Calculated properties

Q: What does r2SCAN on HSE06 geometries give for a hydrogen interstitial defect adjacent to a hafnium-for-lanthanum substitution in hexagonal lanthana (P-3m1) (charge -1, spin 1/2, about Cs symmetry, nucleus: La with 7 O at 2.34 to 2.76 Å, 3.75 Å from the atom with the most spin) (remark: hardly checked against measurements for such a metal; a lower, rearranged state exists; the cell is far too small for this state; the orbital term is left out, and may be large; the isotropic part lacks core polarization)?
A: The A_iso(¹³⁹La) is 17.7 MHz and the lanthanum-139 axial hyperfine parameter b (with A∥ = a + 2b) is 5.38 MHz.

Q: What does HSE06 give for a tantalum-for-hafnium substitution adjacent to a lanthanum-for-hafnium substitution in HfO2 (hafnia) (Pca2_1) (charge +1, spin 1/2, about C1 symmetry, nucleus: La with 8 O at 2.29 to 2.91 Å, part of the defect, 2.31 Å from the atom with the most spin) (remark: a lower, rearranged state exists; the electron may be partly the host's own; the isotropic part lacks core polarization)?
A: The A_iso(¹³⁹La) is 129 MHz and the lanthanum-139 axial hyperfine parameter b (with A∥ = a + 2b) is 47.0 MHz.